CH3NH2* → CH2NH2* + H* on Al/Ru-terminated RuAl(110) | rev-vdW-DF2 | C-H distance in the transition state (breaking bond): 1.48 Å | magnitude of the transition state's imaginary frequency (rigid slab): 901 cm-1 | net Bader charge on the adsorbate in the transition state: -0.06 e | zero-point correction to the forward barrier: -0.17 eV
rutile SnO2 (P4_2/mnm), Ga incorporated on the Sn sublattice next to F incorporated on the O sublattice (GaSn–FO), charge +1, spin 1/2, about Cs symmetry, nucleus: O with 1 Ga at 1.97 Å and 2 Sn at 2.09 to 2.10 Å, 2.77 Å from the atom with the most spin, mean of 2 alike | r2SCAN on HSE06 geometries | quadrupole coupling eQVzz/h of ¹⁷O: 5.86 MHz | net spin on the atom (in its Voronoi cell): 0.053 electrons
reaction TiO(CH3CH(CH3)O)* → Ti(CH3CH(CH3)O)* + O* on N/Ti-terminated TiN(100) | harmonic transition-state theory on rev-vdW-DF2 (remark: this method missed its lab check on barriers) | log10 of the forward rate constant in s⁻¹ (200 °C): -16.2 | log10 of the forward rate constant in s⁻¹ (300 °C): -11.0 | log10 of the forward rate constant in s⁻¹ (400 °C): -7.4 | log10 of the backward rate constant in s⁻¹ (300 °C, per site at unit coverages): 9.9
adsorbate-free β-Si3N4(10-10), surface N atom (bonded to 3 Si; 2.0 Å below the adsorbate-free surface's top heavy atom) beside reacted acetylacetone (enol) (split into C5H7O2 (on Si) and H (on N)), surface coverage 0.76 nm⁻² | HSE06 ΔSCF on r2SCAN+rVV10 geometries (remark: its lab check passed, but had no case like this; other products may be lower) | core-level N 1s binding energy (from the vacuum level of the adsorbate-free surface, calibrated to one measured line): 403.20 eV | core-level N 1s binding-energy shift (relative to the substrate's own line): -0.39 eV
β-Ga2O3 (C2/m), Mg on Ga's site next to S on O's site, charge +3, at a 6-fold site of Ga and a 3-fold site of O, C1 symmetry, local vibrational mode: the 2nd highest of 2, mainly a stretch of O-S | r2SCAN meta-GGA (remark: its lab check passed, but had no case like this; may lie within the host's longitudinal optical band) | isotope shift of the harmonic wavenumber (³⁴S in place of ³²S at the defect's S): -7.2 cm-1
(-111) facet of HfF4, reaction HfCl* + F* + HCl(g) → HfCl2* + HF(g) at a top Hf atom (originally bonded to 6 F), surface unit cell of 1.78 nm² | r2SCAN+rVV10 (remark: not checked against measurements) | reaction energy of the ligand's uptake: 0.22 eV
cubic Sc2O3, O monovacancy (VO), total magnetization (μB): 1 for q = +1, 0 for q = 0 | HSE06 hybrid DFT (remark: such energies were too low in their lab check) | vertical emission energy if radiative (electron capture at charge +1): 0.64 eV | vertical photoionization energy (electron release from charge 0): 2.38 eV | vertical emission energy if radiative (hole capture at charge 0): 3.33 eV | vertical photoionization energy (hole release from charge +1): 5.07 eV
3C-SiC (F-43m), P on Si's site next to interstitial H, 3C polytype, charge +1, spin 1/2, about C3v symmetry, nucleus: C with 1 H at 1.09 Å and 3 Si at 1.86 Å, 2.82 Å from the atom with the most spin | HSE06 hybrid DFT (remark: this charge is never the stable one) | isotropic ¹³C hyperfine coupling a: 39.0 MHz | axial ¹³C hyperfine coupling b (A∥ = a + 2b): 6.23 MHz | net spin on the atom (in its Voronoi cell): 0.047 electrons | net s spin on the atom (in its PAW sphere): 0.006 electrons | net p spin on the atom (in its PAW sphere): 0.034 electrons